Simulation summary

r²SCAN+rVV10 predicts that magnesium- and silicon-codoped wurtzite AlN, with 8.33% and 8.33% of cation sites occupied, respectively (fully relaxed, one Al<sub>40</sub>Mg<sub>4</sub>Si<sub>4</sub>N<sub>48</sub> SQS, uniform switching through the layered hexagonal (P6_3/mmc) structure) (remark: not checked against measurements) has a switching barrier E<sub>b</sub> of 220.4 meV per formula unit, an end-point energy difference of the switching path (final minus initial) at fixed dopant arrangement of 2.1 meV per formula unit and a c-axis spontaneous polarization, half the polarization change on switching of 135.2 μC/cm2. HSE06 on r²SCAN+rVV10 geometries gives Pca21-phase Hf<sub>0.5</sub>Zr<sub>0.5</sub>O<sub>2</sub> with yttrium on 6.25% of its cation sites, 1.56% of its O sites vacant to compensate and a further 1.56% vacant without compensation (fully relaxed at zero stress, one Hf<sub>15</sub>Zr<sub>15</sub>Y<sub>2</sub>O<sub>62</sub> special quasirandom structure, uniform switching path that exchanges the polar and spacer layers) (remark: not checked against measurements; an electronic state is unsure) a switching barrier E<sub>b</sub> of 41.6 meV per formula unit. HSE06 on r²SCAN+rVV10 geometries gives scandium-doped wurtzite GaN (41.7% of cation sites) ((0001) film, in-plane biaxial strain +3%, a single quasi-random Ga<sub>28</sub>Sc<sub>20</sub>N<sub>48</sub> configuration, best (lowest) unconstrained path found for reversing P in 48 f.u.) (remark: not checked against measurements) a switching barrier E<sub>b</sub> of 51.5 meV per formula unit. DFT (PBEsol) predicts that wurtzite Al0.75Sc0.25N with Ge on 18.8% of the cation sites and compensating vacancies on 6.25% of the cation sites (stress-free, one quasi-random Al24Sc12Ge9N48 cell, lowest unconstrained path found for polarization reversal in 48 formula units) (remark: not checked against measurements) has a switching barrier E<sub>b</sub> of 49.8 meV per formula unit. DFT (PBEsol) gives Ca-doped polar orthorhombic ZrO<sub>2</sub> (Pca2₁) with Ca on 3.12% of cation sites and charge-compensating vacancies on 1.56% of O sites (ε = -2% (biaxial), (001) film, Zr<sub>31</sub>CaO<sub>63</sub> SQS supercell, uniform P reversal, oxygen moving across the cation planes via a Pbcm structure) (remark: not checked against measurements) a switching barrier E<sub>b</sub> of 120.5 meV per formula unit, an end-point energy difference of the switching path (final minus initial) at fixed dopant arrangement of -0.1 meV per formula unit and a c-axis spontaneous polarization, half the polarization change on switching of 64.1 μC/cm2. r²SCAN+rVV10 predicts that cation-codoped polar orthorhombic ZrO<sub>2</sub> containing Ca (3.12% of cation sites) and Ta (6.25% of cation sites) (zero stress, single Zr<sub>29</sub>Ta<sub>2</sub>CaO<sub>64</sub> SQS, homogeneous polarization switching via Pbcm, O ions crossing the cation planes) (remark: not checked against measurements) has a switching barrier E<sub>b</sub> of 129.7 meV per formula unit, an end-point energy difference of the switching path (final minus initial) at fixed dopant arrangement of 0.2 meV per formula unit and a c-axis spontaneous polarization, half the polarization change on switching of 66.5 μC/cm2. r²SCAN+rVV10 predicts that lutetium-doped wurtzite AlN (25% of cation sites) (fully relaxed, one Al<sub>36</sub>Lu<sub>12</sub>N<sub>48</sub> SQS, uniform switching through the layered hexagonal (P6_3/mmc) structure) (remark: not checked against measurements) has a switching barrier E<sub>b</sub> of 191.9 meV per formula unit, an end-point energy difference of the switching path (final minus initial) at fixed dopant arrangement of 7.8 meV per formula unit and a c-axis spontaneous polarization, half the polarization change on switching of 115.1 μC/cm2. DFT-LDA predicts that Sr-doped polar orthorhombic ZrO<sub>2</sub> (Pca2₁) with Sr on 3.12% of cation sites and charge-compensating vacancies on 1.56% of O sites ((111) film, in-plane biaxial strain -2%, a single quasi-random Zr<sub>31</sub>SrO<sub>63</sub> configuration, best (lowest) unconstrained path found for reversing P in 32 f.u.) (remark: not checked against measurements) has a switching barrier E<sub>b</sub> of 26.4 meV per formula unit. r²SCAN+rVV10 gives Sc-doped polar orthorhombic HfO<sub>2</sub> (Pca2₁) with Sc on 6.25% of cation sites and charge-compensating vacancies on 1.56% of O sites (zero stress, single Hf<sub>30</sub>Sc<sub>2</sub>O<sub>63</sub> SQS, homogeneous polarization switching via the tetragonal phase) (remark: not checked against measurements) a switching barrier E<sub>b</sub> of 66.5 meV per formula unit, an end-point energy difference of the switching path (final minus initial) at fixed dopant arrangement of 5.7 meV per formula unit and a c-axis spontaneous polarization, half the polarization change on switching of 50.3 μC/cm2. DFT-LDA predicts that In-doped polar orthorhombic HfO<sub>2</sub> (Pca2₁) with In on 18.8% of cation sites and charge-compensating vacancies on 4.69% of O sites (fully relaxed at zero stress, one Hf<sub>26</sub>In<sub>6</sub>O<sub>61</sub> special quasirandom structure, uniform switching path that exchanges the polar and spacer layers) (remark: not checked against measurements) has a switching barrier E<sub>b</sub> of 51.6 meV per formula unit, an end-point energy difference of the switching path (final minus initial) at fixed dopant arrangement of 44.6 meV per formula unit and a c-axis spontaneous polarization, half the polarization change on switching of 44.0 μC/cm2. HSE06 on r²SCAN+rVV10 geometries predicts that wurtzite GaN with Ca on 8.33% of the cation sites and Ti on 8.33% of the cation sites (stress-free, one quasi-random Ga40Ca4Ti4N48 cell, uniform polarization reversal through the layered hexagonal structure) (remark: not checked against measurements) has a switching barrier E<sub>b</sub> of 359.2 meV per formula unit. r²SCAN+rVV10 predicts that polar o-Hf<sub>0.5</sub>Zr<sub>0.5</sub>O<sub>2</sub> with 6.25% of the cations replaced by Ce (ε = -3% (biaxial), (111) film, Hf<sub>15</sub>Zr<sub>15</sub>Ce<sub>2</sub>O<sub>64</sub> SQS supercell, uniform P reversal, oxygen moving across the cation planes via a Pbcm structure) (remark: not checked against measurements) has a switching barrier E<sub>b</sub> of 115.5 meV per formula unit, an end-point energy difference of the switching path (final minus initial) at fixed dopant arrangement of 8.7 meV per formula unit, a c-axis spontaneous polarization, half the polarization change on switching of 65.7 μC/cm2 and a spontaneous polarization along the film normal of 39.7 μC/cm2. DFT-LDA predicts that wurtzite AlN with Mg on 16.7% of the cation sites and Ta on 8.33% of the cation sites ((0001) film at -1% biaxial strain, one quasi-random Al36Mg8Ta4N48 cell, uniform polarization reversal through the layered hexagonal structure) (remark: not checked against measurements) has a switching barrier E<sub>b</sub> of 359.5 meV per formula unit, an end-point energy difference of the switching path (final minus initial) at fixed dopant arrangement of 6.4 meV per formula unit and a c-axis spontaneous polarization, half the polarization change on switching of 133.3 μC/cm2. HSE06 on r²SCAN+rVV10 geometries predicts that polar o-ZrO<sub>2</sub> with 6.25% of the cations replaced by Ge (zero stress, single Zr<sub>30</sub>Ge<sub>2</sub>O<sub>64</sub> SQS, homogeneous polarization switching via Pbcm, O ions crossing the cation planes) (remark: not checked against measurements) has a switching barrier E<sub>b</sub> of 183.6 meV per formula unit. DFT-LDA predicts that wurtzite-type AlN containing Hf at 6.25% of cation sites and charge-balancing cation vacancies at 2.08% of cation sites (fully relaxed, one Al<sub>44</sub>Hf<sub>3</sub>N<sub>48</sub> SQS, uniform switching through the layered hexagonal (P6_3/mmc) structure) (remark: not checked against measurements) has a switching barrier E<sub>b</sub> of 143.5 meV per formula unit, an end-point energy difference of the switching path (final minus initial) at fixed dopant arrangement of 2.4 meV per formula unit and a c-axis spontaneous polarization, half the polarization change on switching of 129.0 μC/cm2. DFT-LDA predicts that polar o-ZrO<sub>2</sub> with 9.38% of the cations replaced by Ti (zero stress, single Zr<sub>29</sub>Ti<sub>3</sub>O<sub>64</sub> SQS, homogeneous polarization switching via Pbcm, O ions crossing the cation planes) (remark: not checked against measurements) has a switching barrier E<sub>b</sub> of 111.3 meV per formula unit, an end-point energy difference of the switching path (final minus initial) at fixed dopant arrangement of 0.3 meV per formula unit and a c-axis spontaneous polarization, half the polarization change on switching of 68.1 μC/cm2.